Within GGA-PBEsol, Pb2BiTaO6 (No. 25) is found to have an average electron effective mass of 0.54 mₑ.

Co8BC3 (No. 12) (non-spin-polarized) was studied in HSE, where its electronic DOS in a window of about ±0.4 eV centered on the Fermi energy equals 0.539 states/eV per atom.